First-principles data

At the RPBE level, BaAu12 in I4/mmm shows a RPBE-calculated ΔE_ads(H) − ΔE_ads(OH) of 0.06 eV.